Simulation summary

compound & symmetry & case & theory & electron affinity [eV] \\
\hline
Rb2NiSb2 & - & (100) film, about 7 Å thick (on the ordered crystal's own axes), with P for the outermost Sb & DFT-r2SCAN & 0.8 \\
Cu2ZrS3 & - & sheet & DFT-r2SCAN & 4.6 \\
monoclinic magnesium cadmium sulfide (MgCdS$_2$) & Cm, No. 8 & (010) surface plane, 10.2 Å film & TASK & 2.5 \\
Rb4BeP2 & R-3m & (11-20) surface, 11.5 Å film & DFT-HSE06 & 1.6 \\